Simulation summary

r²SCAN ΔSCF on r²SCAN+rVV10 geometries gives a Cl atom (bonded to B; accepting an H bond from O; one of 3 alike) of intact adsorbed BCl3 on α-quartz SiO2(10-10) with 7.6 vicinal silanols per nm² (coverage 0.76 per nm²) (remark: its lab check passed, but had no case like this) a binding energy Eb of the chlorine 2p3/2 level with respect to the vacuum level of the surface without adsorbates (calibrated to one measured line) of 205.00 eV.
r²SCAN molecular dynamics predicts that the recoil ejection of F from the surface of fluorinated monoclinic HfO2(001), with 7.6 bridging F per nm² (kick 50° from the outward normal at a random open azimuth to the F atom, which has 2 F-Hf bonds to the surface and is outermost, 1.06 nm² cell at 0 K, one trajectory after a recoil of 13.85 eV) has an out-of-plane kinetic energy of the fluorine atom at 6.95 fs of 4.84 eV, an out-of-plane kinetic energy of the fluorine atom at 14.51 fs of 3.78 eV, an out-of-plane kinetic energy of the fluorine atom at 22.83 fs of 3.16 eV, an out-of-plane kinetic energy of the fluorine atom at 32.76 fs of 2.57 eV, an out-of-plane kinetic energy of the fluorine atom at 43.23 fs of 2.08 eV and an out-of-plane kinetic energy of the fluorine atom at 54.14 fs of 1.83 eV.